Computed values

crystal  system  functional  remark  log₁₀ of the uptake selectivity ratio, oxidized TiN over SiOCH, at 250 °C  log₁₀ of the uptake selectivity ratio, oxidized TiN over SiOCH, at 350 °C
TiN(111), with a full layer of O in the places of the next N, and H on one O in three versus methylated amorphous SiO2 (a model of SiOCH), with 2.8 Si-CH3 and 1.4 OH per nm²  initial uptake of bis(ethylcyclopentadienyl)ruthenium after the inhibitor (dimethylamino)trimethylsilane (100 Pa; a layer with a one-molecule gap in each cell wherever it stays, which leaves SiOCH with none), gas-phase precursor at a pressure of 10 Pa  transition-state theory on r2SCAN+rVV10 (no better than guessing on published processes)  this method missed its lab check on sticking probabilities; first steps on ideal surfaces, not a film's selectivity; one patch of a glass that a learned potential made; the slab may have a lower form; this approach missed its lab check on selectivity; uptake on SiOCH may be too high; uptake on oxidised TiN is rough  4.3  2.8